{"formula": "Ca5Si3", "sg": "I4/mcm", "xc": "r²SCAN", "plasma frequency [eV]": 0.83, "rms Fermi velocity [×10⁵ m/s]": 1.78, "resistivity times mean free path [×10⁻¹⁶ Ω m²]": 159, "lowest plasma frequency [eV]": 0.75, "highest plasma frequency [eV]": 0.87, "resistivity times mean free path along best axis [×10⁻¹⁶ Ω m²]": 158}
{"formula": "RuCrO4", "sg": "Cmmm", "xc": "r²SCAN+U", "plasma frequency [eV]": 2.58, "rms Fermi velocity [×10⁵ m/s]": 2.74, "resistivity times mean free path [×10⁻¹⁶ Ω m²]": 21.5, "lowest plasma frequency [eV]": 2.33, "highest plasma frequency [eV]": 2.79, "resistivity times mean free path along best axis [×10⁻¹⁶ Ω m²]": 18.4}